Calculations on Rh2CoSn(1 0 0) (No. 139) (4.0 Å thick film) with MS1 yield a magnetic moment of 0.73 μB/atom.

Calculations on InAl3PAs3(11-20) (No. 160) (4.1 Å thick film) with HSE06 yield a mean distance to the nearest neighbour of 2.386 Å, a distance between the film's outermost nuclei of 2.570 Å and a shortest distance between two atoms of 2.326 Å.

With r²SCAN+rVV10, we obtain for a substitutional Ta impurity at the vanadium site (site 4 of 4) in HfV8Mo3 (No. 156) (1-in-24 replacement) a substitution energy of 0.60 eV.

With mBEEF, we obtain for the (100) surface of Al5P2Sb3 (I-4m2) (6.2 Å film) an ionization potential of 5.20 eV.

Calculations on SrPtGa3(1 0 0) (No. 107) (10.9 Å thick film) with PET-OMat-S (machine-learned potential) yield a surface energy of 0.74 J/m2.

With HSEsol, we obtain for a substitutional Ag impurity at the Cu site in YCuSnS3 (No. 40) (1-in-6 replacement) a calculated widest gap near the Fermi level of 2.005 eV and a calculated gap between filled and empty levels of 2.005 eV.

With rVV10, we obtain for a sheet of InGaSeTe (No. 186) (1 ML) (remark: doubtful) an electron affinity of 4.60 eV.

With optB88-vdW, we obtain for a substitutional Bi impurity at the Pd site in PdIn (No. 221) (1-in-16 replacement) a density of states within about 0.4 eV of the Fermi level of 0.325 states/eV per atom.

With r²SCAN, we obtain for a substitutional Sb impurity at the P site (next to 3 Al and 1 In) in InAl3P2As2 (No. 1) (1-in-12 replacement) a lattice constant a of 4.032 Å, a lattice constant b of 6.989 Å, a lattice constant c of 6.998 Å, a mean distance from the doped site to its 4 nearest neighbours of 2.649 Å and a change in volume per atom of 1.452 %.

With PBEsol, we obtain for Zr3Fe2Cu(1 1 0) (No. 123) (8.8 Å thick film) a surface energy of 1.86 J/m2.

Calculations on a (001) film of YS (thickness ≈ 11 Å, Gd substituted for the outermost Y) with HSE12s yield a magnetic moment of 1.80 μB/atom.

Calculations on Sn3PtS4Se4 (No. 1) with HSE06+D3(BJ) yield a calculated widest gap near the Fermi level of 1.312 eV and a calculated gap between filled and empty levels of 1.312 eV.

With optPBE-vdW, we obtain for Ni substituting for Co in orthorhombic CoSe2 (Pnnm) (1 in 8) (remark: doubtful: it includes the strain energy of another functional's geometry) a substitution energy of 0.18 eV.

Calculations on CdHg2STe2 (No. 44) with SCAN+rVV10 (remark: doubtful: it includes the strain energy of another functional's geometry) yield a formation energy of -0.27 eV/atom.

Calculations on Li2PtF6(1 0 0) (No. 136) (7.0 Å thick film) with PBEsol yield a work function of 8.03 eV.

With HISS, we obtain for the (11-20) surface of Sc3HfSn2C2 (P3m1) (5.0 Å film) a density of states within about 0.2 eV of the Fermi level of 0.217 states/eV per atom.

Calculations on a (100) film of HfVGa (thickness ≈ 9 Å, indices referred to the ordered cell, Al substituted for the outermost Ga) with HSE12s yield a work function of 3.98 eV.

With HSE06, we obtain for ordered In0.2Ga0.8Sb (No. 44) an electron effective mass of 0.03 m_e.

Calculations on LiInSi2O6 pyroxene(0 0 1) (7.6 Å thick film) with r²SCAN yield a mean distance to the nearest neighbour of 1.685 Å, a distance between the film's outermost nuclei of 7.090 Å and a shortest distance between two atoms of 1.549 Å.

Calculations on a sheet of HfZrNbS6 (No. 149) (2-layer-thick film) with vdW-DF-cx yield a calculated band gap of 0.00 eV.

With PBEsol, we obtain for Mg2La3Cd (Amm2) a density of states within about 0.4 eV of the Fermi level of 0.981 states/eV per atom.

With LDA, we obtain for Li2SiGe3As6 (No. 1) (remark: doubtful: it includes the strain energy of another functional's geometry) an energy of mixing from LiGe2As3 and LiSi2As3 in the Imm2 structure of -0.116 meV/atom.

Calculations on In4AlP3As2 (No. 119) with r²SCAN yield a volume of 25.6 Å³/atom.

Calculations on a substitutional Ni impurity at the Ge site in Fe3Ge (No. 221) (1-in-8 replacement) with PBEsol (remark: doubtful) yield a net spin moment of the cell of 53.09 μB.

With HSE06, we obtain for V5Tl (Cmmm) a volume of 14.5 Å³/atom.

With r²SCAN, we obtain for a neutral Ge vacancy (site 4 of 5) in Ge5Si5C2 (P1) (24-atom cell, from the pure elements) a formation energy of 1.45 eV.

Calculations on neutral Kr at an interstitial site in Sc6In2N (No. 225) (relative to the pure elements, supercell of 36 atoms) with r²SCAN (remark: doubtful) yield a formation energy of 6.07 eV.

With HSE06, we obtain for Sb substituting for Te in MgCdZn2Te4 (I-42m) (1 in 16) a calculated widest gap near the Fermi level of 1.705 eV and a calculated gap between filled and empty levels of 0.000 eV.

Calculations on a substitutional Bi impurity at the Sn site in SrMgAlSn2 (No. 119) (1-in-10 replacement) with rVV10 yield a density of states within about 0.4 eV of the Fermi level of 0.370 states/eV per atom.

Calculations on a substitutional Ge impurity at the Al site in InAlTe3 (No. 160) (1-in-7 replacement) with rVV10 yield a density of states within about 0.4 eV of the Fermi level of 0.327 states/eV per atom.

With PBEsol, we obtain for YAgAl (P-6m2) a bulk modulus of 82 GPa.

Calculations on a sheet of GaGeSe (No. 166) (1 ML) with SCAN+rVV10 yield a calculated band gap of 0.85 eV.